Computed values

compound	system	functional	remark	Bader charge on Al in the ground state [e]	Bader charge on Al in the core-hole state, including the charge of the hole [e]
bare α-Al2O3(0001)	surface Al atom (bonded to 6 O; 0.7 Å below the adsorbate-free surface's top heavy atom) beside the adsorbed product of the step SiMe2(NMe2)2 → SiMe2(NMe2)* + NMe2*, coverage 0.73 per nm²	r2SCAN on r2SCAN+rVV10 geometries	the product may have lower forms	2.49	2.92